Simulation summary

Compound  Case  Functional  Remark  Mean bond distance of the stretching bonds [Å]
H/Si(001)-(2×1) (fully covered apart from the reacting sites)  band of the antisymmetric Ge-H stretch of GeH3 bonded to Si (4 modes per cell) at the reacting site after the step Ge2H6(g) → GeH3* + GeH3* (at the two atoms of one dimer (bare Si and bare Si)), cell area 2.4 nm²  rev-vdW-DF2  the product may have lower forms  1.542
amorphous SiO₂ slab bearing 4.1 OH per square nanometer of surface  band of the Si-O stretch of OH bonded to Si (mixed with the motion of the slab's own bonds; the lower in wavenumber of 2 such; one mode per cell) at the reacting site before the step O-H* + SiHCl3 → O-SiHCl2* + HCl, cell area 1.5 nm²  DFT (PBEsol)  one small patch, and a learned potential made the glass  1.646